Calculated properties

Within r2SCAN+rVV10, the reaction HfCl4 → HfCl3* + Cl* on hydroxylated m-ZrO2(-111) slab carrying 4.5 bridging OH per nm² (in-plane cell area 1.33 nm²) (remark: an unconfirmed saddle; the saddle may be that of another motion) is found to have a q_Bader of the reacting Zr atom at the transition state of 2.60 e, a q_Bader of the reacting O atom at the transition state of -1.28 e, a q_Bader of the reacting Hf atom at the transition state of 2.56 e and a q_Bader of the reacting Cl atom at the transition state of -0.73 e.